We ran PBEsol on O-decorated Σ7 (213̄0)[0001] STGB of HCP Ru (1.64 at/nm² of solute) (remark: the same calculation in r2SCAN missed its lab check) and found that its segregation energy from its most stable site in bulk Ru (negative if bound) (most stable site) is -2.14 eV.